First-principles data

When the (010) surface of RuCoNi [Pmm2] (8.9 Å film) is calculated with PBEsol, the surface energy per unit area is 3.01 J m-2.

We ran MACE-MPA-0 (machine-learned potential) on Ni4YAs2 [P42/mnm] and found that its atomic volume is 14.3 Å³ per atom.

We ran LDA on the (11-20) surface of Ba2MgAu6Al [R-3m] (10.3 Å film) and found that its density of states N(E) averaged over approximately EF ± 0.2 eV is 0.400 states/eV per atom.

We ran LDA on a sheet of TiZr2Se3Te3 [Cm] (1 ML) and found that its density of states N(E) averaged over approximately EF ± 0.2 eV is 0.286 states/eV per atom.

When neutral v_B in AgBGeO4 [I-4] (relative to the pure elements, supercell of 28 atoms) is calculated with vdW-DF2 (remark: doubtful: it includes the strain energy of another functional's geometry), the ΔEf is 6.34 eV.

We ran r2SCAN on a neutral Ta vacancy (next to 1 Ta and 7 W) in Ta3W13 [Amm2] (32-atom cell, Ta-rich) and found that its ΔEf is 4.85 eV.

We ran HSE06 on WTiTaZrC4 [Cm] and found that its atomic volume is 10.9 Å³ per atom.

When Bi_Se (site 2 of 2) in RbSe [P31m] (1 of 18 replaced) is calculated with LAK, the calculated widest DOS gap near the Fermi level EF is 0.703 eV and the calculated occupied-unoccupied gap is 0.000 eV.

When an ordered Sn0.25Ge0.75(001) slab [Cmcm] (H-passivated thin film, t = 8.3 Å) is calculated with PBEsol, the surface energy referenced to the bulk and molecular H2 is 0.353 J m-2.

We ran HSE06 on the (010) surface of Cu2HgGeSTe3 [Cm] (4.2 Å film) (remark: doubtful: it includes the strain energy of another functional's geometry) and found that its surface energy per unit area is 0.29 J m-2.

When N substituting for S in MgCu2SiS2Se2 [C2] (1 in 8) is calculated with HSE06, the calculated widest DOS gap near the Fermi level EF is 1.881 eV and the calculated occupied-unoccupied gap is 0.000 eV.

We ran HSE06 on a Cu4Ag2Ni(11-20) slab [R3m] (6.6 Å thin film) (remark: doubtful: it includes the strain energy of another functional's geometry) and found that its surface energy per unit area is 0.84 J m-2.

When an Al3RhIr2Hf3(10-10) slab [P-62m] (6.2 Å thin film) is calculated with PBEsol, the surface energy per unit area is 2.41 J m-2.

We ran PBEsol+DMFT on RuTi3 [Fm-3m] and found that its largest persistent d-electron local moment in the paramagnet is 0.706 μ_B, its largest instantaneous d-shell magnetic moment is 1.778 μ_B and its quasiparticle mass enhancement is 1.406.

When a Ta2ZnO6(100) slab [Imm2] (11.3 Å thin film) is calculated with r2SCAN, the VBM depth below vacuum is 7.11 eV.

We ran HSEsol on C_N in GaZr4PN2 [P-6m2] (1 of 8 replaced) and found that its density of states N(E) averaged over approximately EF ± 0.4 eV is 0.212 states/eV per atom.

We ran TM on A15 Nb3Al [Pm-3n] and found that its density of states N(E) averaged over approximately EF ± 0.4 eV is 1.260 states/eV per atom.

We ran r2SCAN on an ordered SrAuP0.5As0.5(11-20) slab [P-6m2] (6.6 Å thin film) and found that its surface energy per unit area is 0.87 J m-2.

When neutral C_i in Ti5Si3 [I4/mcm] (32 atoms per supercell) is calculated with BEEF-vdW, the density of states N(E) averaged over approximately EF ± 0.4 eV is 0.973 states/eV per atom.

We ran PBEsol+DMFT on NiMg7O8 [P4/mmm] and found that its largest persistent d-electron local moment in the paramagnet is 1.879 μ_B and its largest instantaneous d-shell magnetic moment is 1.910 μ_B.

We ran r2SCAN on YLaO3 [R-3] and found that its Hill shear modulus is 49.25 GPa, its E_VRH is 130.7 GPa, its elastic stiffness c11 is 231.4 GPa, its elastic stiffness c12 is 124.8 GPa, its elastic stiffness c13 is 84.01 GPa and its elastic stiffness c33 is 140.6 GPa.

When an AlNbHf2(010) slab [Cmcm] (9.9 Å thin film) is calculated with r2SCAN, the density of states N(E) averaged over approximately EF ± 0.2 eV is 1.128 states/eV per atom.

We ran HISS on Hg substituting for Ga in D03 Fe3Ga [Fm-3m] (25% Hg) (remark: doubtful: the average over energy may be far from the value at the Fermi level itself, and can even change the other way) and found that its density of states N(E) averaged over approximately EF ± 0.4 eV is 0.342 states/eV per atom and its degree of spin polarisation around EF is -30.92 %.

We ran SevenNet-l3i5 (machine-learned potential) on Ga substituting for In in Pt8In2P [Cmmm] (1 in 6) and found that its substitution energy E_sub is -0.17 eV.